DFT results

Calculations on Ru on Ti's site in tetragonal SrTiO3 (I4/mcm) (charge +1, spin 3/2, about C1 symmetry, nucleus: Sr with 12 O at 2.66 to 2.85 Å, 3.4 Å from the atom with the most spin, mean of 3 alike) with DD-PBE0 on HSE06 geometries (remark: some of the distortion may be the host's own; the isotropic part lacks core polarization) yield a ⁸⁷Sr Fermi contact constant a of -0.56 MHz and a ⁸⁷Sr anisotropic hyperfine coupling b (A∥ = a + 2b) of -0.13 MHz. With DD-PBE0 on HSE06 geometries, we obtain for a Sr_Hf-Cuᵢ pair in monoclinic HfO₂ (charge 0, spin 1/2, about C1 symmetry, nucleus: Sr with 7 O at 2.27 to 2.48 Å, part of the defect, 3.04 Å from the atom with the most spin) (remark: the isotropic part lacks core polarization) a ⁸⁷Sr Fermi contact constant a of 0.67 MHz and a ⁸⁷Sr anisotropic hyperfine coupling b (A∥ = a + 2b) of 0.03 MHz.